formula	space group	method	result
Ni8Pt6Zn	P-1	r2SCAN	resistivity times mean free path along worst axis 12.7 ×10⁻¹⁶ Ω m²; spin polarisation of current 57 %
intermetallic Ca3Pd3Cu	Cmcm	r2SCAN	electrons per atom (filled shells, Pd 4d) 9.6; band centre from the Fermi level (filled shells, Pd 4d) -2.93 eV; electrons per atom (filled shells, Cu 3d) 9.8; band centre from the Fermi level (filled shells, Cu 3d) -2.46 eV
intermetallic LaRh2Ga9	P6/mmm	r2SCAN	nearest neighbours (Rh–Ga) 2.34 Å; nearest neighbours (La–Ga) 3.41 Å
Rb2KCdBr5	I4/mcm	r2SCAN+rVV10	mean Bader charge (Rb) 0.84 e; mean Bader charge (K) 0.89 e; mean Bader charge (Cd) 1.00 e; mean Bader charge (Br) -0.71 e